Calculated properties

compound & space group & method & enthalpy of formation [eV atom⁻¹] & measured \\
\hline
InAlO$_2$ & R-3m, rhombohedral & r2SCAN+rVV10 & -2.44 & - \\
Cu$_3$GaTe$_4$ & Pmn2$_1$, orthorhombic & r2SCAN+rVV10 & -0.18 & - \\
AcGaO$_3$ & Pm-3m, cubic & r2SCAN & -2.96 & - \\
TaFeAs & Pnma, orthorhombic & r2SCAN & -0.26 & - \\
Al2SiS & I-42d & HSE06 & -0.43 & - \\
Hf$_7$SiO$_{16}$ & P1, triclinic & PBE0 & -3.47 & - \\
W(N$_3$)$_6$ (tungsten hexaazide) & P-3, trigonal & HSE06+D3 & 0.67 & - \\
Ra$_4$Ag$_2$O$_7$ & P2$_1$/c, monoclinic & r2SCAN+U & -1.89 & - \\
BiCuOTe (bismuth copper oxytelluride) & P4/nmm, tetragonal & r2SCAN & -0.60 & - \\
HfGeTe$_4$ & Cmc2$_1$, orthorhombic & vdW-DF3-opt2 & -0.45 & - \\
Bi6MoO12 & P21 & r2SCANh & -1.44 & - \\
Sn$_2$Sb$_2$Te$_4$S & P-3m1, trigonal & r2SCAN+rVV10 & -0.22 & - \\
Sc$_6$TeSe$_2$ & P2$_1$/c, monoclinic & r2SCAN & -0.96 & - \\
anti-PbCl2-type rubidium sulphide & - & r2SCAN & -1.20 & Rb2S (Fm-3m): formation enthalpy = -361 kJ/mol (298 K) \\
double perovskite Ca$_2$FeIrO$_6$ & - & r2SCAN & -2.09 & - \\
Pt3Se4 & C2/m & r2SCAN+D4 & -0.20 & - \\
CuCr$_2$O$_4$ (copper(II) chromite) & I4$_1$/amd, tetragonal & r2SCAN+U & -1.92 & formation enthalpy = -1293.3 kJ/mol (tetragonal, 298 K) \\
Ga2TeSe2 & Cc & rev-vdW-DF2 & -0.46 & - \\
Sc$_2$MoO$_6$ & P321, trigonal & r2SCAN+rVV10 & -3.12 & - \\
Y$_4$Fe$_2$InGe$_4$ & C2/m, monoclinic & r2SCAN & -0.72 & - \\
InAlN$_2$ & Pna2$_1$, orthorhombic & HSE06 & -0.70 & - \\
InAl3Sb4 & P-43m & r2SCAN+rVV10 & -0.22 & - \\
Ru2VGa & Fm-3m & r2SCAN & -0.55 & - \\
tetragonal Mn2Sb & P4/nmm & r2SCAN & -0.17 & formation enthalpy = -7.8 kcal/mol (298 K) \\
Sr$_2$SnBi$_2$ & Cmc2$_1$, orthorhombic & r2SCAN+rVV10 & -0.77 & - \\
MgGeTeO$_6$ & P4$_2$nm, tetragonal & r2SCAN & -1.79 & - \\
Cu$_4$Mo$_5$O$_{17}$ & P-1, triclinic & HSE06 & -1.54 & - \\
ZrGeO4 & I41/amd & r2SCAN & -2.77 & - \\
Mn3Co3Ga2 & Pmmm & r2SCAN & -0.21 & - \\
TbSbO$_4$ & P-1, triclinic & HSE06 & -2.46 & - \\
AgGeAs & C2, monoclinic & r2SCAN+rVV10 & 0.16 & - \\
Ba$_2$Ta$_2$O$_7$ & Cmcm, orthorhombic & HSE06 & -3.12 & - \\